First-principles data

Task: estimate the r2SCAN meta-GGA result for Sn(S) in sphalerite (ZnS) (remark: the spin is unsure).
Answer: number of unpaired spins in charge state +4 0.0, number of unpaired spins in charge state 0 2, number of unpaired spins in charge state -1 1, number of unpaired spins in charge state -2 0.0, Sn local moment for q = 0 (PAW sphere) 0.57 μ_B and Sn local moment for q = -1 (PAW sphere) 0.28 μ_B